Simulation summary

Task: estimate the DFT-r2SCAN result for the orthorhombic Ir2Cr (0 0 1) surface in Cmcm (8.5 Å thick).
Answer: surface energy 2.78 J/m²

Q: What does MACE-MPA-0 (machine-learned potential) give for the tetragonal Ga4YSr (1 0 0) surface in I-4m2 (4.2 Å thick)?
A: The surface energy is 0.88 J/m².

Q: What does HSE12s give for the rhombohedral V3HfC4 (11-20) surface in R-3m (7.5 Å thick) (remark: doubtful: it includes the strain energy of another functional's geometry)?
A: The surface energy is 3.06 J/m².

Task: estimate the DFT (LDA) result for the tetragonal AuRuTa (1 1 0) surface in I4mm (11.7 Å thick) (remark: doubtful: it includes the strain energy of another functional's geometry).
Answer: surface energy 2.23 J/m²